r2SCAN ΔSCF on r2SCAN+rVV10 geometries run on bare hexagonal La2O3(0001), Xe atom (bonded to La of the surface) of reacted XeF2 (split into Xe (on La) and 2 × F (on La)), coverage 0.83 per nm² (remark: not checked against measurements; other products may be lower) finished: initial-state Xe 3d5/2 chemical shift referenced to Xe bonded to 2 F atoms in the free XeF2 molecule = -2.49 eV